{"formula": "BaZn₂(PO₄)₂", "sg": "#150", "xc": "DFT (LDA)", "net magnetic moment μ [μB/atom]": 0.0}